Crystal	Case	Method	∫(ρ↑ − ρ↓) dV over the atom's Voronoi cell [electrons]
Si (silicon)	zirconium in an interstitial position, charge +1, spin 3/2, about Td symmetry, nucleus: Si with 4 Si at 2.34 to 2.47 Å and 1 Zr at 2.81 Å, 2.81 Å from the atom with the most spin, mean of 6 alike	r²SCAN on HSE06 geometries	0.150